First-principles data

Q: What does DFT (PBEsol) give for a substitutional copper impurity at the iron site (CuFe) in diiron boride (Fe2B) in I4/mcm (substituted fraction x = 1/16)?
A: The lattice constant a is 4.991 Å, the lattice parameter c is 4.166 Å, the mean distance between the dopant and its 15 nearest neighbours is 2.472 Å and the relative change in mean atomic volume is 0.487 %.